DFT results

compound & case & method & remark & local magnetic moment on the Ta atom from Hirshfeld partitioning [μB] & total magnetization [μB] \\
\hline
one Ta adatom on freestanding perfect 1H-WSe$_{2}$ monolayer with the in-plane lattice expanded by 6% biaxially & relaxed adsorption geometry & r2SCAN+rVV10 & the spin state depends on the k-mesh & 2.72 & 3 \\